Simulation summary

When I trapped at a vacancy of Ti in TiSi (space group Pnma) (I next to 6 Si and 4 Ti, host Si displaced off the lattice sites) is calculated with DFT-r2SCAN, the nearest I–Si separation is 2.52 angstrom, the nearest I–Ti separation is 2.65 angstrom, the off-center displacement of I from the vacancy at the nearest ideal Si site is 1.16 angstrom and the shortest I–V_Ti distance is 1.4 angstrom.